First-principles data

Formula, Symmetry, System, Method, ⟨vF⟩ [×10⁵ m/s]
MgHg, #221, r2SCAN-relaxed structure, PBEsol, 15.3
NaAg2, Fd-3m, r2SCAN structure, LAK, 10.8
anti-CdI2-type Ti2O, -, r2SCAN-relaxed structure, LAK, 4.91
Cu3Au-type ZrPt3, -, r2SCAN-relaxed structure, HSE06, 8.68
half-Heusler MgCuBi, #216, r2SCAN-relaxed structure, r²SCAN, 7.85
HfNiGa, #189, r2SCAN-relaxed structure, LAK, 5.14
YB2C2, #127, r2SCAN-relaxed structure, r²SCAN, 8.26
YPdGa2, #63, "r²SCAN meta-GGA geometry, axes labelled b, c, a from longest to shortest", HSE06, 7.23